Computed values

## EuY2Se4 (europium yttrium selenide) (Pnma)
r2SCAN+rVV10 results
field gradient Vzz (Eu): -2.18 ×10²¹ V/m²
field gradient's asymmetry (Eu): 0.76
quadrupole coupling size (Eu): 47.6 MHz
highest NQR line (Eu): 13.1 MHz

## NbMnCo2 (Fm-3m)
DFT (r2SCAN) results
site moments (Nb): -0.21 μB
site moments (Mn): 3.57 μB
site moments (Co): 1.47 μB

## Tl3La2ScS6 (thallium lanthanum scandium sulfide) (C2/m)
r2SCAN+rVV10 results
mean Bader basin volume (Tl): 30.3 Å³
mean Bader basin volume (La): 21.1 Å³
mean Bader basin volume (Sc): 10.6 Å³
mean Bader basin volume (S): 29.6 Å³

## C20H26CoF8N4O10 (P-1)
r2SCAN+rVV10 results
nearest neighbours (H–O): 0.99 Å
nearest neighbours (H–C): 1.08 Å
nearest neighbours (C–O): 1.24 Å
nearest neighbours (N–C): 1.33 Å
nearest neighbours (C–F): 1.36 Å
nearest neighbours (Co–O): 2.06 Å

## Ti-Ta-Fe compound TiTaFe2 (P4/mmm)
DFT (r2SCAN) results
log moment slope with log volume: 4.68
hydrostatic bulk modulus: 155 GPa

## CsYTe3O8 (R-3)
r2SCAN shifted to the HSE06 gap results
onset of direct absorption at 1 per μm: 4.73 eV
theoretical onset above band gap: 0.06 eV
onset of direct absorption at 10 per μm: 4.86 eV
direct absorption at 589 nm: 0.00 per μm
efficiency of an ideal solar cell 0.5 μm thick by direct absorption: 0.0 %

## Sc4TaN5 (scandium tantalum nitride) (Immm)
DFT (r2SCAN) results
plasma frequency: 4.48 eV
rms Fermi velocity: 6.97 ×10⁵ m/s
resistivity times mean free path: 17.8 ×10⁻¹⁶ Ω m²
lowest plasma frequency: 2.23 eV
highest plasma frequency: 5.71 eV
resistivity times mean free path along best axis: 11.8 ×10⁻¹⁶ Ω m²

## Ba2AlTaS6 (barium aluminum tantalum sulfide) (R-3m)
DFT (r2SCAN) results
theoretical least direct gap: 0.74 eV
theoretical band gap with spin-orbit coupling: 0.73 eV

## RbGaH2 (rubidium gallium hydride) (Pnma)
DFT (r2SCAN) results
mean Bader basin volume (Rb): 29.1 Å³
mean Bader basin volume (Ga): 21.6 Å³
mean Bader basin volume (H): 14.2 Å³

## BaGaGe (barium gallium germanide) (P-6m2)
DFT (r2SCAN) results
quadrupole coupling size (Ga): 6.37 MHz
highest NQR line (Ga): 3.18 MHz
field gradient Vzz (Ge): -6.01 ×10²¹ V/m²
field gradient's asymmetry (Ge): 0.00
quadrupole coupling size (Ge): 28.5 MHz
highest NQR line (Ge): 4.75 MHz

## Tl2Np2ZrSe6 (thallium neptunium zirconium selenide) (C2/m)
r2SCAN+rVV10 results
magnetisation: 0.28 T

## Ba2SrS3 (Immm)
r2SCAN+rVV10 results
mean Bader charge (Ba): 1.45 e
mean Bader charge (Sr): 1.54 e
mean Bader charge (S): -1.48 e